Simulation summary

Q: What does PBE give for LiBiI4 (Imma) (+1% biaxial strain in the (001) plane, other dimensions held) (remark: doubtful)?
A: The mh* (harmonic average over directions) is 1.765 m_0.